Computed values

| crystal | symmetry | system | theory | remark | result |
|---|---|---|---|---|---|
| CH₃CCH on the silicon-terminated PtSi(011) surface, Miller index referred to axes b < a < c | - | - | optB88-vdW//rev-vdW-DF2 | the same calculation in rev-vdW-DF2 missed its lab check | adsorption energy (negative values indicate binding) -2.22 eV; ΔE_form (ref. CH₄(g) and H₂(g)) 2.55 eV |
| SiH₂Br₂(ads) → SiHBr₂(ads) + H(ads) on Si-terminated Mo₃Si(110) | - | - | RPBE//rev-vdW-DF2 | it probably has a faster way to split; the top lies below the separated reactants or products | activation energy from the adsorbed reactant 0.12 eV; transition-state energy relative to the gas-phase reactant -0.70 eV |
| beta-N₄Si₃ | - | interstitial tantalum, charge +1, spin 1, about S6 symmetry, nucleus: Si with 4 N at 1.72 to 1.76 Å, 3.48 Å from the atom with the most spin, mean of 6 alike | PBEsol on HSE06 geometries | - | Voronoi spin population of the atom 0.007 electrons |
| alpha-Al₂O₃ | #167 | carbon-on-aluminum substitution complexed with a nitrogen-on-oxygen substitution, charge -2, atom: C with 1 N at 1.22 Å, part of the defect | r²SCAN ΔSCF | such values missed their lab check | initial-state contribution to the C 1s core-level shift relative to substitutional C on the Al site in charge state +1 -7.30 eV |
| gaseous SnMe2(iPr) | - | name: isopropyldimethyltin | ωB97M-V//ωB97X-D3(BJ) | - | Sn-centred 5p character of the orbital holding the additional electron in the structurally relaxed anion 53 %; Sn-centred 5s character of the orbital holding the additional electron in the structurally relaxed anion 20 %; C-centred 2p character of the orbital holding the additional electron in the structurally relaxed anion 15 %; H-centred 1s character of the orbital holding the additional electron in the structurally relaxed anion 7 %; rms radius of the added electron's orbital at the anion equilibrium geometry 2.1 Å |
| monoclinic (P21/c) Hf0.5Zr0.5O2 with Ce on 6.25% of the cation sites | - | clamped to the polar phase's (111) plane at +1% biaxial strain, in its own lowest orientation, one quasi-random Hf15Zr15Ce2O64 cell | HSE06 on r²SCAN+rVV10 geometries | not checked against measurements | ΔE vs. polar Pca21 film 35.9 meV per formula unit |
| InGaZnO4 | P2/m | Li on Zn's site, Ga and Zn ordered in rows, charge +1, spin 1, about C1 symmetry, nucleus: O with 1 Ga at 1.91 Å, 1 Li at 1.97 Å and 1 Zn at 2.03 Å, with the most spin, mean of 2 alike | DD-PBE0 on HSE06 geometries | - | Fermi contact hyperfine coupling a_iso of ¹⁷O -25.3 MHz; b(¹⁷O) in A∥ = a + 2b -62.4 MHz; ¹⁷O CQ -13.0 MHz; Voronoi spin population of the atom 0.819 electrons |
| AlN in the rock-salt (B1) structure with O replacing 12.5% of the anions and 4.17% of the cation sites left vacant for charge compensation | - | Al₄₆N₄₂O₆ periodic cell, no epitaxial constraint, relaxed lattice | GGA-PBEsol | not checked against measurements | unit-cell parameter a 4.037 Å |